According to BLYP, Sr2RuSnO6 (I4/m, no. 87) (biaxial ε_∥ = -0.5%, (100) plane) (remark: not the ground state) has a mean density of states in a window of roughly ±0.2 eV centred on E_F of 0.422 states/eV per atom, a spin polarisation near the Fermi level of -99.67 % and a largest local magnetic moment (spin contribution) of 1.353 μB. According to r2SCAN, HfSi3C4 (P3m1, no. 156) has a hole effective mass (harmonic mean over directions) of 0.673 m₀. At the PBE level, Hf3Nb3C5 (Cm, no. 8) (biaxial ε_∥ = -1%, (100) plane) shows an a-axis lattice constant of 5.627 angstrom, a unit-cell edge length b of 9.553 angstrom, a c-axis lattice parameter of 5.537 angstrom, a theoretical density of 10.33 g/cm³, a mean NN distance of 2.159 angstrom and a shortest bond length from Nb to its first coordination sphere of 2.104 angstrom. At the MACE-MPA-0 (machine-learned potential) level, NaLaTi2Se6 (P4/mmm, no. 123) shows an E_f of -1.2 eV atom⁻¹.